boron antimonide (BSb) (R-3m); PET-OMat-S (machine-learned potential); volume per atom: 19 Å^3/atom
V5Ru3 (Cmmm); HSE06; volume per atom: 13 Å^3/atom